First-principles data

DFT-r2SCAN predicts that W3MoTe8 (space group Pm) (remark: doubtful: it includes the strain energy of another functional's geometry) has a formation energy from the elements of -0.15 eV per atom.